Simulation summary

| formula | space group | method | result |
|---|---|---|---|
| MnSn2O5 | Cc | DFT-HSE06 | calculated smallest direct gap 1.86 eV; density 6.31 g/cm³; formation energy ΔEcp relative to the most competing phases 38 meV atom⁻¹ |
| AlThTaO₆ | P2₁2₁2₁, orthorhombic | DFT-HSE06 | calculated smallest direct gap 5.45 eV; density 8.27 g/cm³; formation energy ΔEcp relative to the most competing phases 76 meV atom⁻¹ |
| Tl₄TiSiO₁₀ | P2₁/m, monoclinic | HSEsol | calculated smallest direct gap 1.69 eV; calculated band gap in the presence of spin-orbit coupling 1.70 eV; density 9.27 g/cm³; formation energy ΔEcp relative to the most competing phases 57 meV atom⁻¹ |
| Ag5GaSi2O8 | P-4 | DFT-HSE06 | calculated smallest direct gap 2.48 eV; calculated band gap in the presence of spin-orbit coupling 1.88 eV |